Comparing methods with experiment: TO phonon

### rock-salt LiI
| source | value | notes |
|---|---|---|
| measured | 144 cm⁻¹ | NaCl structure |
| measured | 141.6 cm⁻¹ | 300 K |
| PET-MAD, harmonic, on a structure that the potential relaxed and DFT didn't | 131 cm⁻¹ | calculated |
| PET-OMAD, harmonic, on a structure that the potential relaxed and DFT didn't | 156 cm⁻¹ | calculated |
| PET-OMat, harmonic, on a structure that the potential relaxed and DFT didn't | 121 cm⁻¹ | calculated |

### cubic SrF2 (Fm-3m)
| source | value | notes |
|---|---|---|
| measured | 217 cm⁻¹ | fluorite, infrared-active F1u mode |
| measured | 223 cm⁻¹ | - |
| measured | 219 cm⁻¹ | fluorite, 298 K |
| measured | 213 cm⁻¹ | 300 K |
| DFT (LDA) | 236 cm⁻¹ | calculated |
| hybrid DFT (HSE06) | 206 cm⁻¹ | calculated |
| DFT (r2SCAN) | 221 cm⁻¹ | calculated |

### rock-salt PbSe (Fm-3m)
| source | value | notes |
|---|---|---|
| measured | 44 cm⁻¹ | NaCl type, 77 K |
| measured | 5.4 meV, or 43.6 cm⁻¹ | far-infrared reflection |
| measured | 5.5 meV, or 44.4 cm⁻¹ | rock-salt |
| HSE06+D3 | 57.2 cm⁻¹ | calculated |
| DFT (r2SCAN) | 29.4 cm⁻¹ | calculated |
| r2SCAN+D3 | 41.7 cm⁻¹ | calculated |

### rock-salt BaO (Fm-3m)
| source | value | notes |
|---|---|---|
| measured | 132 cm⁻¹ | cubic |
| DFT (r2SCAN) | 103 cm⁻¹ | calculated |
| DFT-PBE | 71.2 cm⁻¹ | calculated |
| PBE0 | 100 cm⁻¹ | calculated |

### rock-salt LiBr
| source | value | notes |
|---|---|---|
| measured | 170.9 cm⁻¹ | 300 K |
| hybrid DFT (HSE06) | 143 cm⁻¹ | calculated |
| DFT-PBEsol | 179 cm⁻¹ | calculated |
| DFT-PBE | 141 cm⁻¹ | calculated |

### zinc-blende InP
| source | value | notes |
|---|---|---|
| measured | 307 cm⁻¹ | zincblende, 298 K |
| measured | 303 cm⁻¹ | 300 K, absorption spectra |
| PBE0 | 302 cm⁻¹ | calculated |
| DFT (LDA) | 304 cm⁻¹ | calculated |
| DFT-PBEsol | 296 cm⁻¹ | calculated |

### rock-salt NaI
| source | value | notes |
|---|---|---|
| measured | 117 cm⁻¹ | infrared reflectivity oscillator fit |
| measured | 116 cm⁻¹ | NaCl type, infrared absorption |
| measured | 120 cm⁻¹ | rock-salt, neutron scattering |
| DFT (r2SCAN) | 116 cm⁻¹ | calculated |
| PBE0 | 108 cm⁻¹ | calculated |
| DFT-PBEsol | 118 cm⁻¹ | calculated |

### ZB GaAs
| source | value | notes |
|---|---|---|
| measured | 268.6 cm⁻¹ | zincblende, Raman |
| measured | 269 cm⁻¹ | zincblende, 300 K, high-resistivity, oscillator fit to infrared data |
| measured | 270 cm⁻¹ | zincblende, k = 0 |
| DFT (LDA) | 269 cm⁻¹ | calculated |
| PBE0 | 270 cm⁻¹ | calculated |
| hybrid DFT (HSE06) | 268 cm⁻¹ | calculated |

### B1 KBr
| source | value | notes |
|---|---|---|
| measured | 115 cm⁻¹ | infrared optical spectra |
| DFT-PBE | 100 cm⁻¹ | calculated |
| PBE0 | 105 cm⁻¹ | calculated |
| DFT (r2SCAN) | 116 cm⁻¹ | calculated |

### zinc-blende CuI
| source | value | notes |
|---|---|---|
| measured | 16.5 meV, or 133 cm⁻¹ | - |
| measured | 124 cm⁻¹ | zincblende |
| DFT (LDA) | 155 cm⁻¹ | calculated |
| DFT (r2SCAN) | 130 cm⁻¹ | calculated |
| DFT-PBE | 122 cm⁻¹ | calculated |

### TmTe (Fm-3m)
| source | value | notes |
|---|---|---|
| measured | 115 cm⁻¹ | IR reflectivity |
| PET-OMat, harmonic, on a structure that the potential relaxed and DFT didn't | 145 cm⁻¹ | calculated |

### rock-salt RbCl (Fm-3m)
| source | value | notes |
|---|---|---|
| measured | 119 cm⁻¹ | far-infrared spectroscopy |
| measured | 116 cm⁻¹ | infrared reflectivity oscillator fit |
| measured | 118 cm⁻¹ | single crystal, far-infrared absorption |
| DFT (LDA) | 132 cm⁻¹ | calculated |
| PBE0 | 106 cm⁻¹ | calculated |
| hybrid DFT (HSE06) | 106 cm⁻¹ | calculated |

### rock-salt EuSe (Fm-3m)
| source | value | notes |
|---|---|---|
| measured | 127.8 cm⁻¹ | cubic, 300 K, IR measurement |
| measured | 130 cm⁻¹ | cubic, 4.2 K, Raman scattering |
| DFT-PBE | 133 cm⁻¹ | calculated |
| DFT (r2SCAN) | 134 cm⁻¹ | calculated |
| DFT (LDA) | 160 cm⁻¹ | calculated |

### rock-salt YbS
| source | value | notes |
|---|---|---|
| measured | 203 cm⁻¹ | 77 K, IR |
| measured | 199 cm⁻¹ | IR |
| measured | 195 cm⁻¹ | 300 K |
| PBE0 | 185 cm⁻¹ | calculated |
| DFT (r2SCAN) | 226 cm⁻¹ | calculated |
| DFT-PBEsol | 241 cm⁻¹ | calculated |

### cubic BAs (F-43m)
| source | value | notes |
|---|---|---|
| measured | 695 cm⁻¹ | zinc blende, Raman scattering |
| measured | 704 cm⁻¹ | zincblende, 11B-dominated mode in natural-isotope BAs, no LO-TO splitting observed, Raman spectroscopy |
| DFT-PBE | 678 cm⁻¹ | calculated |
| DFT (LDA) | 701 cm⁻¹ | calculated |
| DFT-PBEsol | 691 cm⁻¹ | calculated |

### rock-salt NaF (Fm-3m)
| source | value | notes |
|---|---|---|
| measured | 239 cm⁻¹ | rock-salt, neutron scattering |
| DFT-PBEsol | 240 cm⁻¹ | calculated |
| DFT (r2SCAN) | 262 cm⁻¹ | calculated |
| DFT-PBE | 224 cm⁻¹ | calculated |